Calculated properties

At the r2SCAN level, orthorhombic Sr3Mg3Sn8 (Immm) shows a nearest neighbours (Sn–Sn) of 2.98 Å, a nearest neighbours (Mg–Sn) of 3.00 Å and a nearest neighbours (Sr–Sn) of 3.40 Å.
According to r2SCAN, trigonal ZnNb6Te8 (P-3) has a nearest neighbours (Nb–Te) of 2.79 Å and a nearest neighbours (Zn–Te) of 3.45 Å.
At the r2SCAN level, La2Cu5Zn (Cmcm) shows a nearest neighbours (Cu–Cu) of 2.43 Å, a nearest neighbours (Cu–Zn) of 2.51 Å and a nearest neighbours (La–Cu) of 2.93 Å.
At the r2SCAN level, monoclinic La2AuS4 (P21/c) shows a nearest neighbours (S–S) of 2.09 Å, a nearest neighbours (Au–S) of 2.35 Å and a nearest neighbours (La–S) of 2.86 Å.